Simulation summary

We ran PBEsol+DMFT on a (110) slab of Fe5 Ga1 Ti4 (P4/mmm) (4.1 Å thick layer) and found that its largest lasting moment of a d shell in the paramagnet is 1.076 μB, its largest instantaneous moment of a d shell is 2.046 μB and its mass enhancement of the quasiparticles is 1.927.

We ran PBEsol on K1 Mo1 Rb2 Se4 (I-42m) (remark: doubtful: the cell and its end members may not have kept one structure) and found that its energy of mixing from K3MoSe4 and Rb3MoSe4 in the I-43m structure is 0.362 meV/atom.

We ran HSE06 on Cu1 La1 Sr1 Te3 (Cmcm) and found that its computed widest gap near the Fermi level is 1.397 eV and its computed gap between filled and empty levels is 1.397 eV.

We ran r2SCAN on the neutral V(Zr) defect in Hf1 Sc2 Ti1 Zr4 (P4/mmm) (pure-element reservoirs, 32-atom supercell) and found that its formation energy is 1.97 eV.

We ran PBEsol on a (010) slab of Al5 Ti6 W1 (Cmmm) (12.3 Å thick layer) and found that its work function is 4.39 eV.

We ran vdW-DF-cx on the neutral V(Ni) defect (6-fold site) in Ga1 Ni5 Se8 (I-4m2) (pure-element reservoirs, 28-atom supercell) (remark: doubtful: it includes the strain energy of another functional's geometry) and found that its formation energy is 1.43 eV.

When B2 iron monoaluminide is calculated with PBEsol+DMFT, the largest lasting moment of a d shell in the paramagnet is 0.585 μB and the largest instantaneous moment of a d shell is 1.733 μB.

We ran TM on a neutral P-on-Cu antisite in Sr2CoCuP2 (P-6m2) (24-atom cell) (remark: doubtful) and found that its net spin moment of the cell is 3.999 μB.